- hydroxylated monoclinic ZrO2(-111), with 4.5 bridging OH per nm², surface Zr atom (bonded to 6 O, and to O of the adsorbate; 1.5 Å below the adsorbate-free surface's top heavy atom; one of 2 alike) beside intact adsorbed RuO4, coverage 0.75 per nm²: HSE06 ΔSCF on r²SCAN+rVV10 geometries (remark: its lab check passed, but had no case like this; a bond of the surface opens; less sure for a transition metal in a compound) Zr 3d5/2 chemical shift referenced to the substrate's own Zr 3d5/2 line -0.02 eV